1. CaNiSi2 in P63/mmc: SevenNet-0 (machine-learned potential) bulk modulus K 72 GPa
2. MnCuGa in P6_3/mmc, hexagonal, Ag dopant on a Cu site (Ag_Cu), 1/12 substitution: DFT-r2SCAN average DOS within approximately ±0.4 eV of the Fermi level 0.461 states/eV per atom, spin polarization P close to the Fermi level -41.51 %, net spin magnetic moment per cell 41.36 μ_B, maximum spin magnetic moment on a single atom 3.486 μ_B